Calculated properties

Compound; Space group; Theory; Result
Mo2WAl; Fm-3m; PBEsol; "electronic density of states near the Fermi level (within about 0.2 eV) 0.845 states/eV per atom; ⟨vF⟩ 4.395 10⁵ m/s; isotropic shear modulus μ (Hill approximation) 76.36 GPa; Hill Young's modulus EH 207.1 GPa; stiffness matrix element C11 290.1 GPa; stiffness matrix element C12 213.8 GPa"
Cs2S2O5; P1; r2SCAN; "isotropic shear modulus μ (Hill approximation) 5.09 GPa; Hill Young's modulus EH 13.74 GPa; largest normal-mode wavenumber at the simulation cell's Brillouin-zone center 1124 cm⁻¹; Voigt-Reuss-Hill Poisson ratio ν_VRH 0.349; polycrystalline longitudinal sound velocity 2.608 km s⁻¹; transverse sound velocity vt of the polycrystalline aggregate 1.255 km s⁻¹"